Calculated properties

lone Co ad-atom on Ir(110); r2SCAN+rVV10 (remark: this method missed its lab check on barriers; the slab's magnetism may be an artefact); lowest hopping diffusion barrier: 0.660 eV; exchange diffusion barrier with a surface atom: 1.158 eV
amorphous GaZnO_x (Ga/Zn = 2/1), H atom (neighbours Ga at 1.60 Å (which has 3 O), Zn at 1.97 Å (3 O); nearest O at 2.71 and 2.74 Å) at an O vacancy holding two H (charge 0; as two H on metals; the missing O was bonded to 2 Ga and 1 Zn; nearest metals Ga at 2.0 Å, Zn at 2.0 Å, Ga at 2.3 Å, Ga at 3.2 Å and Ga at 3.2 Å); HSE06 on r2SCAN geometries (remark: such values missed their lab check, which had only other elements; a learned potential made the glass); NQCC C_Q for ²H: 0.084 MHz; EFG asymmetry parameter η: 0.07
cubic Rh [No. 225], Cl-O pair (Cl on Rh's site and interstitial O), 108-atom host supercell; PBEsol on rescaled r2SCAN geometries (remark: not checked against measurements; the interaction reaches far, so further shells and periodic images may matter); Eb of the most stable configuration found (Eb > 0 for attraction): 1.112 eV
α-Al2O3 [R-3c], Hf on Al's site next to a vacancy of Al, charge -3, spin 1/2, about C1 symmetry, nucleus: O with 3 Al at 1.84 to 1.91 Å and 1 Hf at 2.11 Å, 2.11 Å from the atom with the most spin; HSE06; oxygen-17 hyperfine interaction tensor eigenvalue closest to zero: 7.42 MHz; intermediate-magnitude principal value of the ¹⁷O hyperfine tensor: 8.56 MHz; principal component of A(¹⁷O) with the largest absolute value: -9.09 MHz; core contribution to the ¹⁷O Fermi contact term: 2.88 MHz
antipolar orthorhombic (Pbca) Hf0.5Zr0.5O2 with Ga on 12.5% of the cation sites and compensating vacancies on 3.12% of the O sites, clamped to the polar phase's (001) plane at +2% biaxial strain, in its own lowest orientation, one quasi-random Hf14Zr14Ga4O62 cell; LDA (remark: not checked against measurements); smallest of the three pseudocubic lattice parameters: 4.856 Å; intermediate axis length of the pseudocubic unit cell: 5.074 Å; longest pseudocubic lattice constant: 5.296 Å
Ni(dmap) adsorbed on Al-terminated NiAl(100), dmap: 1-dimethylamino-2-propoxide; r2SCAN+rVV10//rev-vdW-DF2 (remark: the same calculation in rev-vdW-DF2 missed its lab check); formation energy w.r.t. Ni(s) + CH4(g) + H2O(g) + NH3(g) + H2(g): 1.95 eV
Cr solute at the Σ5(210)[001] STGB in bcc Mo, one segregated atom for every 0.89 nm² of boundary; PBEsol (remark: only its sign in r2SCAN was checked against measurements; the fracture surfaces are metastable); solute-induced change in the work of separation per solute atom in the Rice-Wang model, solute staying where cleavage leaves it (negative = embrittling): 0.39 eV
ZrSiO4 [I41/amd], Au migration by the interstitial mechanism, path: the lowest for long-range travel along one line, charge -1; HSE06 (remark: a rival form or path lies close; not checked against measurements); activation volume for migration (positive when the barrier increases with pressure): 2.5 Å3; biaxial strain sensitivity of the activation energy for migration, (001) plane, tension positive: -108 meV/%; minimum strain derivative of the migration barrier over orientations, uniaxial stress along [100] (tensile strain positive): -122 meV/%; largest (most positive) strain coefficient of the migration energy among orientations, under uniaxial tension along [100]: 19 meV/%
the C40 VSi2(0001) / 7 O atoms per nm² / C40 VSi2(0001) junction, listed from the bottom up, close-packed rows parallel; r2SCAN + Landauer transport (remark: this method missed its lab check on sharp joins of pure metals; an idealized interface; its magnetic state is unsure; a lower structure may exist); specific resistance: 3.64 fΩ m²; mean electron reflection probability: 59.1 %; area-normalised Landauer conductance, G/A: 0.1624 ×10¹⁵ S/m²
Cu replacing Al at the coincidence interface of IrAl(110) with O-terminated α-quartz SiO2(0001), substituting for Al 1.0 Å from the interface plane, one solute atom per 1.27 nm², matched at 10:6 surface cells, rotated by 0°, SiO2 strained by 1.4% and -0.6%; r2SCAN (remark: not checked against measurements; an idealized interface, with no sites tried inside the SiO2; the partner has distorted; the host has moments that may be an artifact); solute binding energy relative to a substitutional site in bulk IrAl, negative if bound: 1.65 eV
HfZrO4 [Pc], complex formed by hafnium-site silicon and hafnium-site lanthanum, polar orthorhombic phase, Hf and Zr in alternate (001) planes, charge 0, spin 1/2, about C1 symmetry, nucleus: O with 1 Si at 1.69 Å, 1 Zr at 2.26 Å and 1 La at 2.61 Å, 2.09 Å from the atom with the most spin; HSE06 (remark: a lower, rearranged state exists); Fermi contact hyperfine coupling a_iso of ¹⁷O: -84.6 MHz; ¹⁷O dipolar hyperfine coupling T (A∥ = a_iso + 2T): -51.1 MHz; quadrupolar coupling constant χ of oxygen-17: 6.21 MHz; EFG asymmetry parameter η: 0.07; Voronoi spin population of the atom: 0.304 electrons; Ns↑ − Ns↓ in the atom's PAW sphere: 0.012 electrons
non-crystalline In–Ga–Zn oxide with [In]:[Ga]:[Zn] = 1:3:6, O atom (bonded to 1 In, 1 Ga and 1 Zn at 1.79 to 2.10 Å), quenched structure 7, no defects; r2SCAN (remark: such values missed their lab check; a learned potential made the glass); ¹⁷O quadrupole coupling C_Q (eQV_zz/h): 4.91 MHz; EFG asymmetry parameter η: 0.28
dissociation of SiH3CH3* into SiH2CH3* and H* on the Si-terminated C54 TiSi2(111) surface precovered with 17.6 Ti atoms/nm², 1.36 nm² of surface per periodic cell; rev-vdW-DF2 (remark: this method missed its lab check on clean surfaces' barriers; the program warned about an electronic state; an adsorbed state may be short-lived); reverse barrier height, Eb,rev, from products at infinite separation on the surface: 0.81 eV
HfSiO4 glass, reaction Hf-O + HBr → Hf-Br + H-O of one molecule with one Hf-O bond, in the product, at one 1.95 Å Hf–O bond picked for a low product, with the attacked Hf bonded to 6 O, and the leaving O to 2 Hf at 107° to the bond; r2SCAN+rVV10 (remark: a learned potential made the glass; other bonds change too; the molecule splits at another bond first; the attacked bond doesn't fully break); distance between the attacked Hf and the leaving O: 2.10 Å; interatomic distance from the attacked Hf center to the Br of the reacting molecule: 2.70 Å; Br–H distance (Br from the molecule, H the transferred atom): 4.04 Å; distance between the leaving O and the transferred H: 0.97 Å
a 2-atom Pd cluster on bare GaAs(110), unreacted with the surface; rev-vdW-DF2 (remark: the same calculation in r2SCAN+rVV10 missed its lab check; an atom lies within the surface); energy change on going from the flat-lying to the heaped or upright form: 0.61 eV
freestanding HfO2 membrane with (101) faces and 8 cation layers, derived from the polar oIII polymorph (Pca2_1), bulk P along [001], H2O surface density of 3 per 36 Å² on each of the two faces; r2SCAN+rVV10 (remark: not checked against measurements; includes the effect of the field from its faces' net charge; it may have no barrier to the lower form; only metastable); surface excess energy per unit area relative to the parent crystal and gaseous H2O at 0 K, averaged over both sides: 0.100 J/m^2; excess energy over the bulk monoclinic (P21/c) polymorph and free H2O molecules at 0 K: 73.2 meV per cation; ΔE above the lowest-energy configuration found for the same film: 100 meV per cation
F/NiSi(010) (Ni–Si-terminated surface), b < a < c setting, F coverage 1.7 nm⁻², lowest-energy site; r2SCAN+rVV10 on rescaled rev-vdW-DF2 geometries (remark: the same calculation in rev-vdW-DF2 missed its lab check on pure metals); F adsorption energy relative to gas-phase HF − ½ H2, negative when exothermic: -1.74 eV
MgO, magnesium-site copper, charge 0, spin 1/2, about D4h symmetry, nucleus: Mg with 6 O at 2.09 to 2.17 Å, 4.2 Å from the atom with the most spin, mean of 2 alike; DD-PBE0 on HSE06 geometries; e²qQ/h for ²⁵Mg: 3.60 MHz; Voronoi spin population of the atom: 0.004 electrons
non-crystalline In–Ga–Zn oxide with [In]:[Ga]:[Zn] = 1:4:1, Zn atom (neighbours O at 1.88, 1.97, 1.98 and 2.10 Å; nearest metal Ga at 2.86 Å), quenched structure 3, no defects; HSE06 ΔSCF on r2SCAN geometries (remark: not checked against measurements; a learned potential made the glass); Zn 2p BE shift vs. mean Zn BE of the defect-free film: -0.10 eV
Si, complex formed by lithium in an interstitial position and substitutional gold, charge -2, atom: Au with 4 Si at 2.33 to 2.40 Å and 1 Li at 2.40 Å, part of the defect; HSE06 ΔSCF on r2SCAN geometries (remark: such values missed their lab check, which had only other elements; the reference defect: the ground state's spin is unsure; one k-point can split like atoms by about 0.3 eV; the frozen core may make Au's shifts too large); Au 4f core-level shift with respect to Au_Si in the -1 charge state: -1.01 eV
orthorhombic ZrSi2 [Cmcm], fluorine in an interstitial position, lowest-energy site, F coordinated by 1 Si and 1 Zr, F from HF with H2 as by-product; PBEsol on rescaled r2SCAN geometries (remark: not checked against measurements); energy of solution ΔE_sol (ZPE not included): 2.35 eV; energy of solution corrected for zero-point vibrations using r2SCAN frequencies: 2.30 eV
diamond (C), complex formed by a carbon self-interstitial and substitutional sulfur, lowest-energy configuration for each charge state; DD-r2SCAN; charge-state +2 relaxation volume, Fermi level pinned to the valence band edge: 16.6 Å3; relaxation volume at charge +2, Fermi level at the bottom of the conduction band: 18.3 Å3; (dE_f/dε_∥)_min over orientations, (001) biaxial strain, tension positive, q = +2, EF = E_VBM: -1113 meV/%; biaxial strain coefficient of the defect formation energy ((001) plane, tensile positive), highest value over all orientations, charge state +2, Fermi energy at the valence-band edge: -620 meV/%; strain derivative of the defect formation energy for uniaxial stress along [110] (tensile strain positive), charge state +2, EF at the VBM, minimum over defect orientations: -610 meV/%; upper limit over orientations of the formation energy vs. tensile strain slope, uniaxial stress along [110], charge +2, Fermi energy at the valence band edge: -283 meV/%
amorphous In-Ga oxide (In:Ga = 1:5), In atom (neighbours O at 2.06, 2.08, 2.15, 2.18 and 2.23 Å; nearest metal Ga at 3.06 Å; 2.29 Å from the defect) at an O vacancy (charge +2; the missing O was bonded to 1 In and 2 Ga; nearest metals Ga at 2.1 Å, In at 2.3 Å, Ga at 3.1 Å, Ga at 3.5 Å and In at 3.6 Å); HSE06 ΔSCF on r2SCAN geometries (remark: not checked against measurements; a learned potential made the glass; without the cell's charged background, about 0.2 eV higher per unit of positive charge); In 3d BE shift vs. mean In BE of the defect-free film: 0.68 eV
second intermediate in the aqueous cleavage of the Si-O bond of SiF3-OAl(OH)2(H2O) (a cluster model of a silicate of Al) by acid hydrolysis with H3O⁺, 3 further explicit waters, etchant at 1 mol/L, associative path; at this point: adduct; ωB97M-V/SMD//B3LYP-D4; WBI of the Si–O bond to the leaving group: 0.50; IAO charge on the central Si atom: 2.03 e; net atomic charge of the leaving O from IAO population analysis: -0.86 e
TaN [P-6m2], (11-20) surface, WC-type structure, 16.1 Å slab, with a stepped cut in a cell of 2.88 × 10.17 Å, on one of the slab's two faces, for the outermost N atom; r2SCAN (remark: r2SCAN probably overstates the clean faces' magnetism); Bader charge: -1.52 e; shortest nitrogen-tantalum distance: 1.981 Å; atomic moment μat: 0.00 μB
wurtzite AlN [P63mc], Pd on Al's site, charge -1, spin 1, about Cs symmetry; DD-PBE0 on HSE06 geometries; total net spin on aluminum atoms: 0.07 electrons; total net spin on nitrogen atoms: 0.77 electrons; total net spin on palladium atoms: 1.16 electrons
rock-salt CaO with 4 Be for Ca in 16 formula units, one quasi-random cell, stress-free, space group P1, pseudocubic axes a ≤ b ≤ c; PBEsol on r2SCAN+rVV10 geometries (remark: this method missed its lab check); electronic contribution to the permittivity along a: 3.51; high-frequency dielectric constant along b: 3.54; optical permittivity ε∞ along c: 3.51
amorphous In-Zn oxide (In:Zn = 5:1), In atom (bonded to 4 O and 1 H; to 5 O without the defect; 2.00 Å from the defect) at an O vacancy holding one H (charge +1; as H on metal; the missing O was bonded to 2 In and 1 Zn; nearest metals Zn at 1.9 Å, In at 2.2 Å, In at 2.5 Å, Zn at 3.2 Å and In at 3.2 Å); r2SCAN (remark: not checked against measurements; a learned potential made the glass; without the cell's charged background, about 0.2 eV higher per unit of positive charge; with the core hole its sign may differ); initial-state In 1s core-level binding energy shift relative to the In average in the defect-free film: 0.37 eV; In 1s binding energy shift in the initial-state approximation, relative to the same atom without the defect: 0.49 eV
Si2Cl6 on Si-terminated IrSi(011) (cell axes b < a < c) pre-covered with 19.1 Ir/nm², 1.57 nm² of surface per periodic cell; rev-vdW-DF2 (remark: this method missed its lab check on clean surfaces; the surface itself rearranges); ΔE_ads (negative for stable adsorption): -0.85 eV
Cr(CO)4(N2)⁻ + CO channel of dissociative attachment to Cr(CO)5(N2) in the gas phase; PBE0-D3(BJ)//ωB97X-D3(BJ) (remark: not checked against measurements; the double hybrid and the other functionals disagree); Eth (thermochemical, 0 K): -0.28 eV
cubic Mo3Si [Pm-3n], interstitial titanium diffusion; optB86b-vdW on r2SCAN geometries (remark: not checked against measurements); migration barrier in all three dimensions: 0.98 eV; solution energy at the highest saddle point, relative to bulk Ti: 7.17 eV; relative energy of the true interstitial configuration, referenced to the most stable configuration with the atom on a host site: 0.11 eV; direct interstitial hopping barrier (no intermediate substitutional configuration): 0.88 eV
non-crystalline In–Ga–Zn oxide with [In]:[Ga]:[Zn] = 2:3:1, Ga atom (with a share of the trapped electrons; neighbours O at 1.91, 1.92 and 2.09 Å; nearest metal In at 2.82 Å; 2.26 Å from the defect) at an O vacancy holding one H (charge -1; as H on metal; the missing O was bonded to 1 In, 1 Ga and 1 Zn; nearest metals In at 1.8 Å, Zn at 2.1 Å, Ga at 2.3 Å, In at 3.2 Å and In at 3.3 Å); r2SCAN (remark: such values missed their lab check; a learned potential made the glass; it may ionize in a larger cell; metals trap two of the electrons, and in HSE06 such forms are almost never as stable as charge +1; includes a lasting rearrangement of the glass); C_Q(⁷¹Ga): -28.3 MHz; EFG asymmetry parameter η: 0.79